| crystal | space group | case | method | remark | result | expt. |
|---|---|---|---|---|---|---|
| SrAuZnSi2 | I-4m2 | (100) surface, 8.5 Å film | DFT (PBEsol) | - | work function 3.7 eV | - |
| NaSnBr3 | - | two-dimensional (2D) nanosheet | HISS+SOC | - | calculated largest energy gap near the Fermi level 3.204 eV; calculated E<sub>LUMO</sub> − E<sub>HOMO</sub> 3.204 eV | - |
| LaPt<sub>2</sub>Au<sub>2</sub> | Immm | - | vdW-DF | - | formation enthalpy -0.7 eV/atom | - |
| Nb4CrSi3 | - | (101) film, about 9 Å thick, with V for the outermost Nb | DFT (r2SCAN) | - | work function 4.4 eV | - |
| YSeF (yttrium selenide fluoride) | P6<sub>3</sub>/mmc | (11-20) surface plane, 5.9 Å film | HISS | - | calculated VBM–CBM gap 3.5 eV | - |
| CaZrO<sub>3</sub> (calcium zirconium trioxide) | Cmcm | - | hybrid DFT (HSE06) | - | cell parameter a 3.170 Å; b-axis lattice constant 10.41 Å; cell length c 7.646 Å; density ρ 4.721 g cm⁻³; mean NN distance 2.138 Å; minimum nearest-neighbour distance 2.085 Å | CaZrO3 (perovskite type, Pnma): density = 4.621 g/cm³ (X-ray cell volume) |
| NbWCrN<sub>3</sub> | Cm | iron substitutional on chromium, 1 in 4 | DFT (PBEsol) | - | D(E) averaged from about 0.4 eV below to about 0.4 eV above E<sub>F</sub> 0.300 states/eV per atom; spin polarization near the Fermi level -32.42 %; net μ<sub>spin</sub> per cell 0.255 μ_B; highest spin moment of any atom 2.712 μ_B | - |
| Ga<sub>2</sub>GeSe | I-42d | - | hybrid DFT (HSE06) | - | effective mass of electrons 0.06 m₀ | - |
| SrPtTeO<sub>6</sub> (11-20) | P312 | 7.9 Å film | HISS | - | VBM depth below vacuum 7.5 eV | - |
| Zr2Pd4ZnAl | P-3m1 | Fe substituting for Pd (next to 4 Pd, 3 Zn and 4 Zr), 1 in 16 | BLYP | - | D(E) averaged from about 0.4 eV below to about 0.4 eV above E<sub>F</sub> 0.592 states/eV per atom | - |
| Mg<sub>2</sub>Cd<sub>2</sub>HgSSe<sub>4</sub> | Pm | - | DFT (r2SCAN) | - | average distance between Cd and its 4 nearest neighbours 2.634 Å; average distance between Hg and its 4 nearest neighbours 2.651 Å | - |
| MgAgF4 | P21/c | neutral O interstitial, 24-atom cell | hybrid DFT (HSE06) | - | D(E) averaged from about 0.4 eV below to about 0.4 eV above E<sub>F</sub> 0.138 states/eV per atom | - |
| beta1-Cu<sub>3</sub>Al | Fm-3m | germanium substitutional on aluminum, 1 in 8 | DFT (r2SCAN) | - | D(E) averaged from about 0.4 eV below to about 0.4 eV above E<sub>F</sub> 0.265 states/eV per atom | - |
| Co<sub>3</sub>AuSn<sub>2</sub> | P-3m1 | - | r²SCAN+rVV10 | - | total magnetic moment per atom 0.5 μB/atom | - |
| Cd<sub>5</sub>Zn<sub>3</sub>Se<sub>2</sub>Te<sub>6</sub> | R3m | neutral vacancy on the cadmium sublattice (site 1 of 5), 48-atom cell | r²SCAN+D4 | doubtful | net μ<sub>spin</sub> per cell 0.195 μ_B; highest spin moment of any atom 0.030 μ_B | - |
| normal spinel nickel(II) aluminate | - | tin substitutional on aluminum, 1 in 16 | hybrid DFT (HSE06) | - | D(E) averaged from about 0.4 eV below to about 0.4 eV above E<sub>F</sub> 0.128 states/eV per atom; spin polarization near the Fermi level -99.98 %; net μ<sub>spin</sub> per cell 15 μ_B; highest spin moment of any atom 1.688 μ_B | - |